Simulation summary

r2SCAN gives Cs3RbSn4Bi4 (Cm) an average distance from Cs to its 16 nearest neighbors of 4.394 angstrom and an average distance from Rb to its 16 nearest neighbors of 4.363 angstrom.